First-principles data

According to r2SCAN, InHf2N(10-10) (No. 194) has an E_vac − EF of 3.70 eV.
At the r2SCAN level, TaHf2Si2(210) (No. 127) shows an E_vac − EF of 4.08 eV.
According to r2SCAN, Sc7SbS5(130) (No. 63) has an E_vac − EF of 3.08 eV.
At the PBEsol level, the (10-1) surface of Sc6Bi5Te (C2/m) shows an E_vac − EF of 3.99 eV.
At the r2SCAN level, Ta2Hf2C3(201) (No. 12) shows an E_vac − EF of 3.74 eV.
At the r2SCAN level, Zr6Sb2N(11-2) (No. 12) shows an E_vac − EF of 4.11 eV.
According to r2SCAN+rVV10, the (011) surface of TiAsTe (Immm) has an E_vac − EF of 4.99 eV.
At the r2SCAN+rVV10 level, Ti4ON4(110) (No. 87) shows an E_vac − EF of 3.65 eV.
According to r2SCAN, the (011) surface of YTi4N5 (Immm) has an E_vac − EF of 3.52 eV.
At the r2SCAN level, Ni2Zr2Si3(112) (No. 63) (ISPIN = 1) shows an E_vac − EF of 4.25 eV.
At the r2SCAN level, GaIr2Y2(010) (No. 15) shows an E_vac − EF of 3.61 eV.
At the r2SCAN level, the (011) surface of Ho6TlGa2 (Immm) shows an E_vac − EF of 3.37 eV.
At the r2SCAN level, RhCrTi2(111) (No. 123) shows an E_vac − EF of 3.99 eV.
At the r2SCAN level, Pd2Sr2Sb(111) (No. 15) shows an E_vac − EF of 2.36 eV.
According to r2SCAN, Mo4Nb3Ti2(112) (No. 139) has an E_vac − EF of 4.34 eV.
At the r2SCAN level, NiTa2P(012) (No. 11) (ISPIN = 1) shows an E_vac − EF of 4.35 eV.
According to r2SCAN, A15 IrCr3(100) has an E_vac − EF of 4.31 eV.
At the r2SCAN level, Pd4GeSb(011) (No. 62) shows an E_vac − EF of 4.55 eV.
At the r2SCAN level, Al3IrZr2(01-15) (No. 166) shows an E_vac − EF of 3.98 eV.
According to r2SCAN, W3NbTa6(113) (No. 11) has an E_vac − EF of 4.82 eV.
According to r2SCAN, Be4Ti(211) (No. 139) has an E_vac − EF of 3.98 eV.
According to r2SCAN+rVV10, MoCu2Br6(10-17) (No. 148) has an E_vac − EF of 6.04 eV.
At the r2SCAN level, Mn2K3O8(0001) (No. 166) shows an E_vac − EF of 3.76 eV.
At the PBEsol level, CuZr2Sb3(001) (No. 115) shows an E_vac − EF of 4.56 eV.
At the r2SCAN level, MnTiSi2(110) (No. 55) shows an E_vac − EF of 4.16 eV.
According to r2SCAN, NbSi(110) (No. 71) has an E_vac − EF of 4.80 eV.
According to r2SCAN, Au3CsSi2(111) (No. 59) has an E_vac − EF of 3.51 eV.
At the r2SCAN+rVV10 level, Ta2ZrC2(0001) (No. 166) shows an E_vac − EF of 5.05 eV.
At the r2SCAN level, SnNiDy(201) (No. 62) (ISPIN = 1) shows an E_vac − EF of 3.58 eV.
At the r2SCAN level, Pt2CeSi2(111) (No. 129) shows an E_vac − EF of 4.07 eV.
According to LDA, tetragonal pentatungsten trisilicide(321) has an E_vac − EF of 4.71 eV.
At the r2SCAN level, GaInTe(102) (No. 11) shows an E_vac − EF of 4.07 eV.